{"formula": "c-In2O3", "case": "(Al_In + Mg_In) complex, charge 0, spin 1/2, on the In site with 6 O at a mean 2.18 Å and the In site with 6 O at a mean 2.19 Å, about C1 symmetry, nucleus: O with 1 Al at 1.93 Å, 2 In at 2.25 to 2.26 Å and 1 Mg at 2.28 Å, 2.54 Å from the atom with the most spin", "xc": "DFT-HSE06", "remark": "a lower, rearranged state exists", "smallest-magnitude principal value of the ¹⁷O hyperfine tensor [MHz]": 0.38, "oxygen-17 hyperfine interaction tensor eigenvalue with the middle absolute value [MHz]": 0.68, "¹⁷O principal hyperfine coupling constant (largest in magnitude) [MHz]": -70.7, "core-polarisation term of the isotropic ¹⁷O HFCC [MHz]": 20.4}
{"formula": "alpha-quartz SiO2", "case": "(Al_Si + Sn_Si) complex, charge +1, spin 1, about C1 symmetry, nucleus: O with 1 Al at 1.81 Å and 1 Sn at 2.05 Å, with the most spin", "xc": "DFT-HSE06", "remark": "HSE06, which gave the structure, may spread the hole too far", "smallest-magnitude principal value of the ¹⁷O hyperfine tensor [MHz]": 40.2, "oxygen-17 hyperfine interaction tensor eigenvalue with the middle absolute value [MHz]": 43.0, "¹⁷O principal hyperfine coupling constant (largest in magnitude) [MHz]": -153, "core-polarisation term of the isotropic ¹⁷O HFCC [MHz]": 55.2}
{"formula": "monoclinic ZrO2", "sg": "P21/c", "case": "Cl on O's site next to Ga on Zr's site, charge +1, spin 1/2, on the O site with 3 Zr at a mean 2.09 Å, about C1 symmetry, nucleus: O with 3 Zr at 2.10 to 2.18 Å and 1 O at 2.26 Å, 2.26 Å from the atom with the most spin", "xc": "DFT-HSE06", "remark": "this charge is never the stable one", "smallest-magnitude principal value of the ¹⁷O hyperfine tensor [MHz]": -0.55, "oxygen-17 hyperfine interaction tensor eigenvalue with the middle absolute value [MHz]": -1.51, "¹⁷O principal hyperfine coupling constant (largest in magnitude) [MHz]": -152, "core-polarisation term of the isotropic ¹⁷O HFCC [MHz]": 43.3}
{"formula": "hafnon (HfSiO4)", "case": "(Si_Hf + V_Hf) complex, charge -1, spin 1/2, about C1 symmetry, nucleus: O with 1 Si at 1.63 Å and 2 Hf at 2.11 to 2.32 Å, 2.78 Å from the atom with the most spin", "xc": "DFT-HSE06", "smallest-magnitude principal value of the ¹⁷O hyperfine tensor [MHz]": -0.28, "oxygen-17 hyperfine interaction tensor eigenvalue with the middle absolute value [MHz]": -0.41, "¹⁷O principal hyperfine coupling constant (largest in magnitude) [MHz]": -14.9, "core-polarisation term of the isotropic ¹⁷O HFCC [MHz]": 3.77}
{"formula": "hafnium zirconium oxide HfZrO4", "sg": "Pc, monoclinic", "case": "(Al_Zr + Ti_Hf) complex, polar orthorhombic phase, Hf and Zr in alternate (001) planes, charge 0, spin 1/2, about C1 symmetry, nucleus: O with 1 Ti at 1.96 Å and 2 Zr at 2.03 to 2.28 Å, 2.7 Å from the atom with the most spin", "xc": "DFT-HSE06", "remark": "a lower, rearranged state exists", "smallest-magnitude principal value of the ¹⁷O hyperfine tensor [MHz]": -0.10, "oxygen-17 hyperfine interaction tensor eigenvalue with the middle absolute value [MHz]": -0.21, "¹⁷O principal hyperfine coupling constant (largest in magnitude) [MHz]": -22.3, "core-polarisation term of the isotropic ¹⁷O HFCC [MHz]": 6.16}
{"formula": "monoclinic HfO2", "case": "Os_Hf, charge 0, spin 1, about C1 symmetry, nucleus: O with 1 Os at 2.09 Å and 3 Hf at 2.16 to 2.29 Å, 2.09 Å from the atom with the most spin", "xc": "DFT-HSE06", "smallest-magnitude principal value of the ¹⁷O hyperfine tensor [MHz]": -0.61, "oxygen-17 hyperfine interaction tensor eigenvalue with the middle absolute value [MHz]": -8.04, "¹⁷O principal hyperfine coupling constant (largest in magnitude) [MHz]": -9.86, "core-polarisation term of the isotropic ¹⁷O HFCC [MHz]": 2.85}
{"formula": "α-Al2O3", "sg": "R-3c", "case": "Ga on Al's site next to interstitial Cu, charge +2, spin 1/2, about C1 symmetry, nucleus: O with 1 Cu at 1.91 Å and 4 Al at 1.91 to 2.09 Å, 1.91 Å from the atom with the most spin", "xc": "DFT-HSE06", "smallest-magnitude principal value of the ¹⁷O hyperfine tensor [MHz]": -21.5, "oxygen-17 hyperfine interaction tensor eigenvalue with the middle absolute value [MHz]": -21.6, "¹⁷O principal hyperfine coupling constant (largest in magnitude) [MHz]": -70.4, "core-polarisation term of the isotropic ¹⁷O HFCC [MHz]": 12.5}
{"formula": "monoclinic Ga2O3", "case": "(F_O + Fe_Ga) complex, charge +1, spin 5/2, on the O site with 3 Ga at a mean 1.91 Å and the Ga site with 6 O at a mean 2.00 Å, about C1 symmetry, nucleus: O with 3 Ga at 1.89 to 2.05 Å and 1 Fe at 2.10 Å, 2.1 Å from the atom with the most spin", "xc": "DFT-HSE06", "smallest-magnitude principal value of the ¹⁷O hyperfine tensor [MHz]": -6.56, "oxygen-17 hyperfine interaction tensor eigenvalue with the middle absolute value [MHz]": -7.10, "¹⁷O principal hyperfine coupling constant (largest in magnitude) [MHz]": -14.1, "core-polarisation term of the isotropic ¹⁷O HFCC [MHz]": 1.92}
{"formula": "rutile SnO2", "case": "(In_Sn + H_i) complex, charge +1, spin 1/2, about C1 symmetry, nucleus: O with 2 Sn at 2.17 to 2.18 Å and 1 In at 2.30 Å, with the most spin", "xc": "DFT-HSE06", "smallest-magnitude principal value of the ¹⁷O hyperfine tensor [MHz]": 78.8, "oxygen-17 hyperfine interaction tensor eigenvalue with the middle absolute value [MHz]": 80.1, "¹⁷O principal hyperfine coupling constant (largest in magnitude) [MHz]": -315, "core-polarisation term of the isotropic ¹⁷O HFCC [MHz]": 113}
{"formula": "periclase (MgO)", "case": "(F_O + Sc_Mg) complex, charge 0, spin 1, about Cs symmetry, nucleus: O with 5 Mg at 2.02 to 2.14 Å and 1 Sc at 2.19 Å, 2.19 Å from the atom with the most spin, mean of 2 alike", "xc": "DFT-HSE06", "remark": "the ground state is unsure", "smallest-magnitude principal value of the ¹⁷O hyperfine tensor [MHz]": -20.3, "oxygen-17 hyperfine interaction tensor eigenvalue with the middle absolute value [MHz]": -21.5, "¹⁷O principal hyperfine coupling constant (largest in magnitude) [MHz]": -30.2, "core-polarisation term of the isotropic ¹⁷O HFCC [MHz]": 1.53}
{"formula": "cubic Y2O3", "case": "Si_Y, charge +2, spin 1/2, on the Y site with 6 O at a mean 2.28 Å, about C1 symmetry, nucleus: O with 3 Y at 2.23 to 2.34 Å, with the most spin", "xc": "DFT-HSE06", "smallest-magnitude principal value of the ¹⁷O hyperfine tensor [MHz]": 78.5, "oxygen-17 hyperfine interaction tensor eigenvalue with the middle absolute value [MHz]": 80.0, "¹⁷O principal hyperfine coupling constant (largest in magnitude) [MHz]": -289, "core-polarisation term of the isotropic ¹⁷O HFCC [MHz]": 105}
{"formula": "wurtzite ZnO", "case": "Ru_Zn, charge 0, spin 2, about Cs symmetry, nucleus: O with 3 Zn at 1.95 to 1.96 Å and 1 Ru at 2.19 Å, 2.19 Å from the atom with the most spin, mean of 2 alike", "xc": "DFT-HSE06", "smallest-magnitude principal value of the ¹⁷O hyperfine tensor [MHz]": -12.5, "oxygen-17 hyperfine interaction tensor eigenvalue with the middle absolute value [MHz]": -16.5, "¹⁷O principal hyperfine coupling constant (largest in magnitude) [MHz]": -21.7, "core-polarisation term of the isotropic ¹⁷O HFCC [MHz]": 3.41}
{"formula": "rutile GeO2", "sg": "P42/mnm, tetragonal", "case": "Ni_Ge, charge -1, spin 1/2, about D2h symmetry, nucleus: O with 2 Ge at 1.81 Å and 1 Ni at 2.00 Å, 2.0 Å from the atom with the most spin, mean of 2 alike", "xc": "DFT-HSE06", "smallest-magnitude principal value of the ¹⁷O hyperfine tensor [MHz]": -76.6, "oxygen-17 hyperfine interaction tensor eigenvalue with the middle absolute value [MHz]": -76.9, "¹⁷O principal hyperfine coupling constant (largest in magnitude) [MHz]": -111, "core-polarisation term of the isotropic ¹⁷O HFCC [MHz]": 7.55}
{"formula": "hexagonal La2O3", "sg": "P-3m1, trigonal", "case": "(O_i + O_i) complex, charge -1, spin 1/2, about C1 symmetry, nucleus: O with 6 O at 2.41 to 2.65 Å and 6 La at 2.53 to 2.72 Å, part of the defect and with the most spin", "xc": "DFT-HSE06", "remark": "this charge is never the stable one", "smallest-magnitude principal value of the ¹⁷O hyperfine tensor [MHz]": 74.1, "oxygen-17 hyperfine interaction tensor eigenvalue with the middle absolute value [MHz]": 75.2, "¹⁷O principal hyperfine coupling constant (largest in magnitude) [MHz]": -272, "core-polarisation term of the isotropic ¹⁷O HFCC [MHz]": 100}
{"formula": "rutile TiO2", "sg": "P42/mnm, tetragonal", "case": "vanadium-on-Ti substitution, charge 0, spin 1/2, about C2v symmetry, nucleus: O with 2 Ti at 1.90 to 1.98 Å and 1 V at 1.96 Å, 1.96 Å from the atom with the most spin, mean of 4 alike", "xc": "DFT-HSE06", "remark": "its structure isn't quite that of the measured centre", "smallest-magnitude principal value of the ¹⁷O hyperfine tensor [MHz]": -4.03, "oxygen-17 hyperfine interaction tensor eigenvalue with the middle absolute value [MHz]": 6.45, "¹⁷O principal hyperfine coupling constant (largest in magnitude) [MHz]": 8.56, "core-polarisation term of the isotropic ¹⁷O HFCC [MHz]": 0.20}